formula  space group  case  method  remark  result
CaAu2ZnAl2  No. 164  -  r2SCAN meta-GGA  -  wavelength (dip in reflectance) 440 nm; reflectance (dip in reflectance) 60 %
HfCu2Zn  No. 225  -  r2SCAN meta-GGA  -  elastic constant (C11) 181 GPa; elastic constant (C12) 127 GPa; elastic constant (C44) 79.1 GPa
Y3Pd2  No. 148  -  r2SCAN meta-GGA  -  absorption of a small sphere in water (400 to 700 nm) 25 μm²/μm³; absorption of a small sphere in water (700 to 1350 nm) 5.6 μm²/μm³
Ba2Pt4AuGe3  No. 115  -  r2SCAN meta-GGA  -  reflectance (450 nm) 41 %; reflectance (550 nm) 53 %; reflectance (633 nm) 47 %; reflectance (650 nm) 49 %
MgZr5Ru4  No. 123  -  r2SCAN meta-GGA  -  mean interband ε2 from 800 to 2500 nm 42
GaBi  C2/m  -  r2SCAN+rVV10  -  width of hyperbolic range 0.00 eV; mean interband ε2 from 800 to 2500 nm 39
Ti4C2SbP  No. 187  -  r2SCAN meta-GGA  metallic, and in good metals electrons carry most of the heat  electronic thermal conductivity by Wiedemann Franz at 300 K 13 W/(m K); bulk over shear modulus 1.77; longitudinal sound speed 7.24 km/s; transverse sound speed 4.11 km/s; mean sound speed 4.57 km/s; Debye temperature 568 K; minimum lattice thermal conductivity 1.5 W/(m K)
Fe2Ru2Ir5  No. 12  193Ir Mössbauer parameters  r2SCAN meta-GGA  -  mean isomer shift against Ir metal 0.50 mm/s
NiIr2F8  No. 12  -  r2SCAN+U  -  volume 11.7 Å³ per atom
IrOCl3  No. 136  -  r2SCAN+rVV10  -  computed band gap 0.00 eV
LaPtCuAl2  No. 129  -  r2SCAN meta-GGA  -  electrons per atom (filled shells, Cu 3d) 9.7; band centre from the Fermi level (filled shells, Cu 3d) -3.32 eV; electrons per atom (filled shells, Al 3p) 2.3; band centre from the Fermi level (filled shells, Al 3p) -2.84 eV
iron(II) sulfite  No. 148  -  r2SCAN+U  -  distance to the next valence band of its spin 0.00 eV
YbAl3CmO7  No. 35  -  r2SCAN meta-GGA  -  states at the Fermi level per eV per atom of its element (Yb 5d) 0.009; states at the Fermi level per eV per atom of its element (Yb 4f) 3.08; states at the Fermi level per eV per atom of its element (Al 3p) 0.002; states at the Fermi level per eV per atom of its element (Cm 6d) 0.009; states at the Fermi level per eV per atom of its element (Cm 5f) 0.025; states at the Fermi level per eV per atom of its element (O 2p) 0.003
C18H18O  No. 4  -  r2SCAN+rVV10  -  electron mass (along b) 3.1 m_e; electron mass (along a) 12 m_e
Ba3Cu2  No. 164  -  r2SCAN meta-GGA  -  mean Bader charge (Ba) 0.94 e; mean Bader charge (Cu) -1.41 e
Mg7Ga5  No. 12  -  r2SCAN meta-GGA  elastically unstable  elastic constant (C11) 78.6 GPa; elastic constant (C12) 49.9 GPa; elastic constant (C13) 29.3 GPa; elastic constant (C22) 51.4 GPa; elastic constant (C23) 48.9 GPa; elastic constant (C33) 70.2 GPa